Calculated properties

| Compound | Space group | Method | Remark | Enthalpy of formation [eV per atom] |
|---|---|---|---|---|
| PdAuAl₂ | P3̄m1, No. 164 | RPA@r²SCAN | - | -0.5 |
| Nb₃Sb₂ | R3̄m, No. 166 | MACE-MPA-0 (machine-learned potential) | - | -0.2 |
| Hf₆PdSn | P3, No. 143 | HSE06 | - | -0.3 |
| Nb₅WCo₄ | P4/mmm, No. 123 | PET-OMat-S (machine-learned potential) | doubtful: it relaxed to a cell whose proportions differ from the given one's by over 8% | 0.0 |
| MgZn₇S₇Se | P3m1, No. 156 | PBEsol | - | -0.8 |
| Cs2NbBr4I2 | I4/mmm | PET-OMat-S (machine-learned potential) | - | -1.4 |
| Ti₄MnAu₃ | P4/mmm, No. 123 | r²SCAN | - | -0.4 |
| WSnS₂Se₂ | P3̄m1, No. 164 | r²SCAN-L | doubtful: it includes the strain energy of another functional's geometry | -0.4 |
| Ba₂SiO₂S₂ | P2₁/m, No. 11 | MACE-MPA-0 (machine-learned potential) | - | -2.3 |
| HgFeC4N4S4 | I-4 | vdW-DF-C09 | doubtful: it includes the strain energy of another functional's geometry | 0.2 |
| ordered NiGe₀.₄Si₀.₆ | P2/m, No. 10 | WC | doubtful: it includes the strain energy of another functional's geometry | -0.3 |
| LaAlTa₂O₈ | P2, No. 3 | MACE-MPA-0 (machine-learned potential) | - | -3.2 |